Computed values

compound & space group & case & experiment & method & result \\
\hline
macedonite (lead(II) titanate) & - & temperature: 300 & thermal conductivity 2 W/(m K) (single crystal) & Boltzmann equation in the hybrid HSE06 & direction-averaged lattice thermal conductivity κ_lat at 300 K from the HSE06 phonon BTE 5.57 W m-1 K-1; HSE06-BTE phonon thermal conductivity at 300 K, minimised over all directions 3.37 W m-1 K-1; ratio of κ_L along the most conductive direction to that along the least conductive at 300 K (Boltzmann transport, HSE06) 1.98; mean ratio of phonon linewidth to phonon frequency at 300 K from the Boltzmann equation with HSE06 force constants 3.60 %; HSE06 BTE fraction of phonon thermal conductivity arising from intermode tunneling at 300 K 6.00 % \\
Ca7Pd3O12 & C2, monoclinic & - & - & DFT (r2SCAN) & shear modulus 57 GPa; modulus of elasticity 148 GPa \\